Simulation summary

| formula | space group | theory | remark | result |
|---|---|---|---|---|
| Hf-Fe-Rh-In compound HfFeRhIn | F-43m | r2SCAN | - | elastic constant C44 111.4 GPa; Poisson's ratio (Hill average) 0.269; longitudinal speed of sound in a polycrystal 5.213 km/s; transverse speed of sound in a polycrystal 2.930 km/s; elastic Debye temperature 387.4 K |
| cesium lithium rhodium fluoride Cs2LiRhF6 | P-3m1 | PET-MAD-S 1.6 (machine-learned potential) | - | elastic constant C44 7.02 GPa; Poisson's ratio (Hill average) 0.303 |
| Ti2Ir2Co2ZnGa | P-4m2 | PET-OMat-S (machine-learned potential) | - | elastic constant C44 105.3 GPa; Poisson's ratio (Hill average) 0.361; longitudinal speed of sound in a polycrystal 4.970 km/s; transverse speed of sound in a polycrystal 2.318 km/s; elastic Debye temperature 326.0 K |
| CaLiSeF | P4/nmm | PET-MAD-S 1.6 (machine-learned potential) | - | elastic constant C44 30.18 GPa; Poisson's ratio (Hill average) 0.257; longitudinal speed of sound in a polycrystal 5.092 km/s; transverse speed of sound in a polycrystal 2.911 km/s; elastic Debye temperature 373.5 K |
| W-Rh compound W7Rh6 | R-3m | SevenNet-0 (machine-learned potential) | - | elastic constant C44 30.35 GPa; Poisson's ratio (Hill average) 0.411; longitudinal speed of sound in a polycrystal 5.312 km/s; transverse speed of sound in a polycrystal 2.062 km/s; elastic Debye temperature 278.3 K |
| MgCd4S3Te2 | R3m | PET-OMat-S (machine-learned potential) | - | elastic constant C44 11.85 GPa; Poisson's ratio (Hill average) 0.348; longitudinal speed of sound in a polycrystal 3.679 km/s; transverse speed of sound in a polycrystal 1.776 km/s; elastic Debye temperature 192.2 K |
| Co-Ag-Cu compound Co3Ag2Cu2 | I4mm | SevenNet-l3i5 (machine-learned potential) | - | elastic constant C44 58.29 GPa; Poisson's ratio (Hill average) 0.355; longitudinal speed of sound in a polycrystal 4.804 km/s; transverse speed of sound in a polycrystal 2.279 km/s; elastic Debye temperature 319.8 K |
| RuNiSi | P4/nmm | r2SCAN | doubtful: the cell is unstable against strain in DFT | elastic constant C44 112.7 GPa; Poisson's ratio (Hill average) 0.340 |